Simulation summary

in-plane Au diffusion along the coincidence interface between Cu(111) and Si-terminated 3C-SiC(111), lattices matched 13:9 by surface cells, in-plane rotation 13.9°, SiC lattice strained to fit by -1.4% and -1.4% by RPBE (remark: the same calculation in r2SCAN missed its lab check; an idealized interface) -> Au_Cu–V_Cu pair migration barrier along [-101] 0.75 eV, Au_Cu–V_Cu pair migration barrier along [1-21] 0.75 eV